Simulation summary

ZrNiPtZn in F-43m, cubic by DFT-r2SCAN -> Fermi-level density of states 0.40 per eV per atom